Within PBEsol, K4TiCO6 (C2) is found to have an electron band mass of 0.62 m₀.